Hg4STe3 in No. 160 was studied in Stillinger-Weber (force field), where its shear modulus (Hill average) equals 15.88 GPa, its Young's modulus (Hill average) equals 42.86 GPa, its elastic constant C11 equals 71.11 GPa, its elastic constant C12 equals 37.59 GPa, its elastic constant C13 equals 34.13 GPa and its elastic constant C33 equals 73.29 GPa.